First-principles data

The etch step Cl2(g) → Cl (on a further Si) + Cl (on a further Si), with the surface's Si-Si and Si-Si parted (the first reaction of Cl2 near the Si-Si back bond of (*Si)SiCl3; once the site has reacted with 2 HCl) on Si(111) with one H bonded to every outermost Si atom (1.15 nm² surface cell) was studied in r2SCAN+rVV10 (remark: not checked against measurements), where its binding energy of the reactant on the surface before reaction (negative if bound) equals -0.25 eV and its energy change from the separated reactants to the product equals -0.84 eV. Within ωB97M-V//r2SCAN+rVV10, the reaction O-Hf(C5H5)(OH)2* + H2O → O-Hf(OH)3* + CpH (co-reactant's ligand exchange; following O-H* + HfCp(NMe2)3 → O-Hf(C5H5)(NMe2)2* + HNMe2 and then O-Hf(C5H5)(NMe2)2* + H2O → O-Hf(C5H5)(NMe2)(OH)* + HNMe2 and then O-Hf(C5H5)(NMe2)(OH)* + H2O → O-Hf(C5H5)(OH)2* + HNMe2; the grafted Hf is bonded to one O of the surface) on α-cristobalite SiO2(101) with 4.9 Q3 silanols (single Si-OH) per nm² (1.63 nm² surface cell) (remark: not checked against measurements) is found to have a pre-reaction adsorption energy, negative when bound of -0.68 eV, a reaction energy with both reactants and products at infinite separation of 0.42 eV, an E(separated products, best site found) − E(separated reactants) of 0.22 eV, a pre-desorption reaction energy, from separated reactants to adsorbed products of -0.06 eV and an E_des (product) of 0.49 eV.